compound	symmetry	case	functional	remark	result
rhombohedral AlScSiO	R-3m	-	LAK	-	N(E) within ~0.2 eV of EF 0.101 states/eV per atom
orthorhombic B3NP2	Imm2	(100) in-plane biaxial strain of +3%	PBEsol	doubtful	low-frequency dielectric constant 9.9
Hg4TeSeS2	Cm	-	MS2	-	ΔHf -0.16 eV atom⁻¹
orthorhombic Ga2CuLiS4	Aem2	-	MS2	doubtful: it includes the strain energy of another functional's geometry	energy relative to the I-4 ordering 45.80 meV/atom